DFT results

formula; space group; system; theory; remark; result
Nb2W2S5Se3; Pm; Sb substituting for Se (site 1 of 3), 1 in 6; r²SCAN+D3(BJ); -; N(E) within ~0.4 eV of EF 0.468 states/eV per atom
Cr1 Fe1 Rh14; P4/mmm; -; r2SCAN; doubtful; "N(E) within ~0.4 eV of EF 1.156 states/eV per atom; spin polarisation near the Fermi level 6.89 %; maximum local spin moment 3.422 μ_B"
Cr1 N3 Nb1 W1; Cm; Cr-site Al, 1/4 substitution; HSE06; doubtful: this method may have relaxed the cell to another structure than the given one; "N(E) within ~0.4 eV of EF 0.101 states/eV per atom; spin polarisation near the Fermi level -7.80 %; net spin magnetisation per cell 3.97 μ_B; maximum local spin moment 3.130 μ_B"
Al3 Sr2 Zn1; Cm; Sr-site Ba (site 2 of 2), 1/8 substitution; HSE06; -; N(E) within ~0.4 eV of EF 0.379 states/eV per atom
O18 Pb1 Ti17; R3m; -; optB88-vdW; -; N(E) within ~0.4 eV of EF 0.237 states/eV per atom
Ga2Al; P4/mmm; neutral Al interstitial, 54-atom cell; r2SCAN; -; N(E) within ~0.4 eV of EF 0.356 states/eV per atom
Sn9 Sr1 Y2; P4/mmm; -; r²SCAN+SOC; -; N(E) within ~0.4 eV of EF 0.452 states/eV per atom
ScIrAu2; P4/mmm; neutral Au vacancy, 32-atom cell; HSE06; -; N(E) within ~0.4 eV of EF 0.181 states/eV per atom
Ge2 W1; I4/mmm; W-site Ru, 1/9 substitution; r2SCAN; -; N(E) within ~0.4 eV of EF 0.263 states/eV per atom
S1 Se7 Ta1 W3; Cm; neutral W-on-Se antisite defect (site 1 of 7), supercell of 24 atoms; vdW-DF-cx; -; N(E) within ~0.4 eV of EF 0.422 states/eV per atom
ordered La4PtSeTe1.5S0.5; C2/m; -; HSE06; -; N(E) within ~0.4 eV of EF 0.540 states/eV per atom
Ga2 La1 Ni4 Zr1; P-6m2; -; mBEEF; -; N(E) within ~0.4 eV of EF 0.655 states/eV per atom
La3 Ni8 Sn1; Cm; -; r2SCAN; -; N(E) within ~0.4 eV of EF 0.728 states/eV per atom
Hf2 N7 Nb1 Ti4; I4mm; -; TM; -; N(E) within ~0.4 eV of EF 0.411 states/eV per atom
TaNb2W3C3; P3m1; -; HISS; -; N(E) within ~0.4 eV of EF 0.283 states/eV per atom
As1 Cu3 S4; P-43m; -; LDA; -; N(E) within ~0.4 eV of EF 0.381 states/eV per atom